DFT results

Formula & Space group & Method & Absorptive part of the interband relative permittivity at 3 eV & Absorptive part of the interband relative permittivity at 5 eV \\
\hline
Ca3Zn3Al & C2/m & r2SCAN meta-GGA & 5.8 & 4.2 \\